First-principles data

Calculations on HfZr2CN2 (C2/m) ((001)-plane biaxial strain: +0.5%) with GGA-PBEsol yield a maximum first-shell bond length around hafnium of 2.305 angstrom and a strain perpendicular to the (001) plane of -0.334 %.
With WC, we obtain for B2 CoFe a net spin moment of 2.22 Bohr magnetons per atom. When it is measured, the saturation moment per atom is 2.5 μB (0 K).
Calculations on SnSi2C3 (P63mc) with GGA-PBEsol yield an incompressibility of 184 GPa.
Calculations on ordered In0.5Al0.5Sb (P3m1) (applied [11-20]–[0001] shear of +1.8%) with GGA-PBEsol yield an average distance from each atom to its closest neighbor of 2.708 angstrom, a minimum distance from Al to its nearest neighbors of 2.675 angstrom and a maximum first-shell bond length around aluminum of 2.715 angstrom.